DFT results

PtIn3 (I4/mmm) was studied in PET-OMat-S (machine-learned potential), where its cell volume per atom equals 21.9 Å³/atom.
Within HSE06, HfSnPt2S8 (P2/m) (remark: doubtful: it includes the strain energy of another functional's geometry) is found to have an E_form of -0.73 eV per atom.
C16H4Cl4N4 (P-1, #2) (ε_biax = +1% in the (001) plane, all other strains zero) was studied in r2SCAN+rVV10, where its hole effective mass (harmonic mean over directions) equals 1.315 m_0, its energy relative to the unstrained structure equals 0.305 meV/atom and its average in-plane normal stress (+ tensile, − compressive) equals 0.378 GPa.
Within PBEsol, Cu1 F6 Li3 (R3, #146) (using the Li3AgF6 cell parameters) (remark: doubtful: the cells may be in different spin or electronic states, so their differences needn't come from the stated change) is found to have a calculated energy band gap of 1.09 eV.
Within PBEsol, Hf1 O6 Sr1 Te1 (P312, #149) (using the SrPtTeO6 cell parameters) is found to have a bulk modulus K of 113 GPa.
Within r²SCAN, Hf1 O10 V2 W1 (P4, #75) (at 7.5 gigapascals) is found to have a calculated lowest direct bandgap of 1.388 eV.
C6H12AgN2O8 (P-1) was studied in rVV10, where its density of states N(E) averaged over approximately E_F ± 0.4 eV equals 0.097 states/eV per atom.
Bi1 Lu1 O4 (P21/c, #14) (+1% [001] uniaxial strain) was studied in PET-MAD-S 1.6 (machine-learned potential), where its cell volume per atom equals 13.1 Å³/atom.
Within MACE-MPA-0 (machine-learned potential), vacancy-ordered double perovskite Cs2PtBr6 (Fm-3m) is found to have an arithmetic mean of the Voigt and Reuss shear moduli of 5.51 GPa, a Young's modulus (Voigt–Reuss–Hill average) of 13.85 GPa, a stiffness matrix element C11 of 16.44 GPa, a stiffness matrix element C12 of 6.03 GPa, a stiffness matrix element C44 of 5.72 GPa and a VRH Poisson's ratio of 0.257.
Se6 Sr1 Zn5 (C2/m, #12) was studied in PET-OMat-S (machine-learned potential), where its frequency of the lowest Γ-point optical mode (negative values denote imaginary frequencies) equals -48.73 cm-1.
Zr2Co3Ni (R-3m) (-0.75% biaxial strain in the (10-10) plane) was studied in PET-OMAD-S (machine-learned potential), where its cell volume per atom equals 13.1 Å³/atom.
Mg1 P1 Sb1 Sn1 (I212121, #24) was studied in r²SCAN, where its effective mass of electrons equals 0.12 m_0.
Ge3 Sc4 Si1 (Cm, #8) was studied in r²SCAN, where its density of states N(E) averaged over approximately E_F ± 0.2 eV equals 0.468 states/eV per atom, its arithmetic mean of the Voigt and Reuss shear moduli equals 67.66 GPa, its Young's modulus (Voigt–Reuss–Hill average) equals 165.5 GPa, its VRH Poisson's ratio equals 0.223, its speed of sound (longitudinal, polycrystalline) equals 6.355 km s⁻¹ and its transverse acoustic velocity v_T in polycrystalline form equals 3.794 km s⁻¹.
Within GAM, Ta4 W1 (C2/m, #12) is found to have a density of states N(E) averaged over approximately E_F ± 0.2 eV of 1.055 states/eV per atom.
Within r²SCAN, Al1 Ca1 Cu2 (P63/mmc, #194) is found to have a cell volume per atom of 19.3 Å³/atom.
Within HSE06, TiPt2Al5 (I4/mmm) (+1.2% uniaxial strain along [100]) is found to have a calculated energy band gap of 0.00 eV.